DFT results

- a-Nb0.7La0.3O2.2 on an AlGaAs2 substrate: dielectric-dependent PBE0 (remark: a learned potential made the glass; this method failed its lab check) calculated insulator gap 5.403 eV
- ScAl3 (111) (Pm-3m)/BaNiO3 (10-10) (P63/mmc) stack: r2SCAN+rVV10 shortest distance across 1.77 Å, interface dipole 1.82 eV
- BN (110) (F-43m)/AlP (110) (F-43m): r2SCAN+rVV10 with HSE06 band edges valence offset (film less substrate) -1.57 eV, conduction offset (film less substrate) 1.95 eV
- TaN (100) (Fm-3m) contact to HgCdO2 (010) (C2/m): r2SCAN+rVV10 with HSE06 band edges (remark: this method failed a lab check: a barrier's change between two metals on one substrate) electron barrier -0.07 eV, hole barrier 1.92 eV
- SnS on In2Se3-oct: r2SCAN+rVV10 (remark: unreliable, as it has next to no gap) binding energy 17.67 meV/Å², spacing 3.298 Å, interface dipole -0.738 eV
- VPt2/α-Ga2O3 (11-20): r2SCAN interface energy 1.17 J/m²
- PtAl2/InGaP2 (001): r2SCAN with HSE06 band edges (remark: this method failed its lab check) electron barrier 0.97 eV, hole barrier 0.76 eV
- Rh(111) on LaInO3(001) (orthorhombic perovskite structure): r2SCAN+rVV10 with HSE06 band edges electron barrier 1.92 eV